Calculated properties

| formula | method | remark | dTS(ad–Au), shortest, lowest-barrier hop [angstrom] | elevation above the unadsorbed surface's outermost atom at the activated state of the easiest hop [angstrom] | Bader partial charge at the lowest-barrier hop's transition state [e] | absolute value of the Hirshfeld-projected spin moment on the adatom, easiest-hop TS [μ_B] |
|---|---|---|---|---|---|---|
| adsorbed Ni monomer on Au(111) stretched biaxially by 3% | r²SCAN+rVV10 | functionals disagree on its spin | 2.43 | 1.56 | 0.40 | 1.11 |